r2SCAN ΔSCF on r2SCAN+rVV10 geometries gives a surface Co atom (bonded to H and 9 Co, and to Si of the adsorbate; 0.1 Å above the adsorbate-free surface's top heavy atom; one of 3 alike) beside reacted SiH3Cl (split into ClH2Si (on Co) and H (on Co)) on bare Co(0001) (coverage 1.19 per nm²) (remark: its lab check passed, but had no case like this; other products may be lower; about the mean of a spin-split line) a binding energy offset of the cobalt 2p3/2 photoemission peak from the substrate's own peak of 0.05 eV, a Co 2p3/2 core-level shift excluding final-state screening, relative to the same line of the substrate of -0.12 eV and a relaxation contribution to the Co 2p3/2 chemical shift with respect to the substrate peak of 0.17 eV.